First-principles data

HSE06 on r2SCAN geometries gives an O atom (bonded to 2 In and 1 Ga; 3.73 Å from the defect) at interstitial H (charge +1; as a hydroxyl; nearest metals In at 2.7 Å, In at 2.8 Å, In at 2.9 Å, In at 3.0 Å and In at 3.1 Å) in a-In–Ga–Zn–O with cation ratio In:Ga:Zn = 4:1:1 (remark: such values missed their lab check; a learned potential made the glass; includes a lasting rearrangement of the glass) a nuclear quadrupole coupling constant C_Q of ¹⁷O of 5.46 MHz. LAK on r2SCAN geometries gives an O atom (bonded to 2 In and 1 Ga; 3.62 Å from the defect) at interstitial H (charge +1; as a hydroxyl; nearest metals Ga at 2.6 Å, Zn at 2.7 Å, In at 2.7 Å, In at 3.0 Å and In at 3.0 Å) in amorphous InGaZnO4 (cooled at 270 K/ps) (remark: such values missed their lab check; a learned potential made the glass; includes a lasting rearrangement of the glass) a nuclear quadrupole coupling constant C_Q of ¹⁷O of 5.23 MHz. LAK on r2SCAN geometries gives an O atom (bonded to 3 In and 1 Zn; to 3 In and 1 Ga without the defect; 2.70 Å from the defect) at interstitial H (charge -1; as a hydroxyl; nearest metals Ga at 2.5 Å, Ga at 2.6 Å, In at 2.7 Å, In at 2.7 Å and In at 2.8 Å) in a-In–Ga–Zn–O with cation ratio In:Ga:Zn = 2:1:1 (remark: such values missed their lab check; a learned potential made the glass; metals trap two of the electrons, and in HSE06 such forms are almost never as stable as charge +1; includes a lasting rearrangement of the glass) a nuclear quadrupole coupling constant C_Q of ¹⁷O of -1.39 MHz. LAK on r2SCAN geometries predicts that an O atom (bonded to 2 In and 1 Ga at 1.85 to 2.24 Å) in a-In–Ga–Zn–O with cation ratio In:Ga:Zn = 2:1:3 (defect-free, quenched sample 2) (remark: such values missed their lab check; a learned potential made the glass) has a nuclear quadrupole coupling constant C_Q of ¹⁷O of 4.36 MHz. LAK on r2SCAN geometries gives an O atom (bonded to 3 In at 2.06 to 2.10 Å) in a-In–Ga–Zn–O with cation ratio In:Ga:Zn = 2:2:1 (defect-free, quenched sample 1) (remark: such values missed their lab check; a learned potential made the glass) a nuclear quadrupole coupling constant C_Q of ¹⁷O of 4.39 MHz. HSE06 on r2SCAN geometries gives an O atom (bonded to 4 Ga; 3.82 Å from the defect) at interstitial H (charge -1; as a hydroxyl; nearest metals Ga at 2.3 Å, Ga at 2.5 Å, Ga at 2.6 Å, Ga at 2.9 Å and Ga at 3.2 Å) in amorphous-phase Ga2O3 (remark: such values missed their lab check; a learned potential made the glass; metals trap two of the electrons, and in HSE06 such forms are almost never as stable as charge +1; includes a lasting rearrangement of the glass) a nuclear quadrupole coupling constant C_Q of ¹⁷O of 2.76 MHz. LAK on r2SCAN geometries predicts that an O atom (bonded to 3 In and 1 Ga; 3.89 Å from the defect) at an O vacancy holding one H (charge +1; as H on metal; the missing O was bonded to 1 In and 3 Ga; nearest metals Ga at 1.6 Å, Ga at 2.3 Å, In at 2.4 Å, Ga at 2.5 Å and Ga at 3.1 Å) in a-In–Ga–Zn–O with cation ratio In:Ga:Zn = 1:3:2 (remark: such values missed their lab check; a learned potential made the glass) has a nuclear quadrupole coupling constant C_Q of ¹⁷O of -2.56 MHz. LAK on r2SCAN geometries predicts that an O atom (bonded to 2 In and 1 Zn; 3.66 Å from the defect) at an O vacancy (charge +2; the missing O was bonded to 3 In and 1 Ga; nearest metals In at 2.0 Å, In at 2.4 Å, In at 2.7 Å, Ga at 2.9 Å and In at 3.2 Å) in a-In–Ga–Zn–O with cation ratio In:Ga:Zn = 4:2:3 (remark: such values missed their lab check; a learned potential made the glass) has a nuclear quadrupole coupling constant C_Q of ¹⁷O of 4.28 MHz. r²SCAN gives an O atom (bonded to 3 Zn; 1.88 Å from the defect) at interstitial H (charge -1; as a hydroxyl; nearest metals Zn at 2.6 Å, Zn at 2.6 Å, Zn at 2.6 Å, Zn at 2.7 Å and Zn at 2.7 Å) in amorphous Ga-Zn-O with Ga:Zn = 2:1 (remark: such values missed their lab check; a learned potential made the glass; metals trap two of the electrons, and in HSE06 such forms are almost never as stable as charge +1; includes a lasting rearrangement of the glass) a nuclear quadrupole coupling constant C_Q of ¹⁷O of 2.25 MHz and an asymmetry η_Q of the quadrupole coupling tensor of 0.35. HSE06 on r2SCAN geometries predicts that an O atom (bonded to 1 In and 3 Zn; 3.69 Å from the defect) at interstitial H (charge +1; as a hydroxyl; nearest metals Zn at 2.4 Å, Zn at 2.6 Å, In at 2.6 Å, In at 2.8 Å and In at 3.0 Å) in amorphous In-Zn-O with In:Zn = 1:1 (remark: such values missed their lab check; a learned potential made the glass) has a nuclear quadrupole coupling constant C_Q of ¹⁷O of -1.87 MHz. HSE06 on r2SCAN geometries gives an O atom (bonded to 1 Ga and 2 Zn; 3.12 Å from the defect) at an O vacancy holding one H (charge +1; as H on metal; the missing O was bonded to 1 In, 1 Ga and 2 Zn; nearest metals Zn at 1.6 Å, In at 2.0 Å, Ga at 2.5 Å, Zn at 3.1 Å and Zn at 3.3 Å) in a-In–Ga–Zn–O with cation ratio In:Ga:Zn = 1:1:2 (remark: such values missed their lab check; a learned potential made the glass; includes a lasting rearrangement of the glass) a nuclear quadrupole coupling constant C_Q of ¹⁷O of 6.15 MHz. LAK on r2SCAN geometries predicts that an O atom (bonded to 2 In and 1 Ga; 2.99 Å from the defect) at an O vacancy holding one H (charge -1; as H on metal; the missing O was bonded to 1 In, 1 Ga and 1 Zn; nearest metals In at 1.7 Å, In at 2.0 Å, In at 2.3 Å, Zn at 2.3 Å and Zn at 3.7 Å) in a-In–Ga–Zn–O with cation ratio In:Ga:Zn = 5:1:6 (remark: such values missed their lab check; a learned potential made the glass; the structure isn't a minimum in HSE06; metals trap two of the electrons, and in HSE06 such forms are almost never as stable as charge +1) has a nuclear quadrupole coupling constant C_Q of ¹⁷O of -4.15 MHz.